Computed values

According to HSE06, the (100) surface of LaBiO2Te (I4mm) (4.0 Å film) has a CBM depth below vacuum of 2.5 eV.
According to TASK, a (101)-oriented surface of tetragonal silver cadmium iodide (I-42m) (22.7 Å thick) has a CBM depth below vacuum of 3.0 eV.
According to SCAN, a (11-20)-oriented surface of rhombohedral Ge₃Se₂Sn₂Te₃ (R3m) (8.3 Å thick) has a CBM depth below vacuum of 4.1 eV.
According to r2SCAN, a (010)-oriented surface of orthorhombic ordered Sn₀.₂₅Si₀.₂₅Ge₀.₅ (Pmc2₁) (hydrogen-terminated film, 21.3 Å thick) has a CBM depth below vacuum of 3.9 eV.
At the HSE06 level, a (100)-oriented surface of tetragonal HgTe₃Zn₂ (I-4m2) (4.4 Å thick) shows a CBM depth below vacuum of 3.2 eV.
According to r2SCAN+D3(BJ)-ATM, a (110)-oriented surface of tetragonal calcium silicon nitride (CaSiN₂) (I-42d) (3.7 Å thick) has a CBM depth below vacuum of 1.8 eV.
At the LDA level, a sheet of S₄Se₂SnW₂ (remark: doubtful) shows a CBM depth below vacuum of 5.4 eV.
At the BEEF-vdW level, a (100)-oriented surface of orthorhombic AIS (AgInS₂) (Pmn2₁) (6.2 Å thick) shows a CBM depth below vacuum of 4.7 eV.